Simulation summary

With HSE06, we obtain for an interstitial H atom near the interface of Al₀.₅Ga₀.₅N strained in-plane to GaN(0001) (GaN side of interface 2, 5.1 Å in, N face (0001̄) against Al₀.₅Ga₀.₅N, bonds to 1 N when q = +1, to 3 Ga when q = -1) (remark: one site in one model; this method missed its lab check) an isotropic H-1 hyperfine coupling constant of the atom with the largest spin density, charge state 0 of 1198.4 MHz.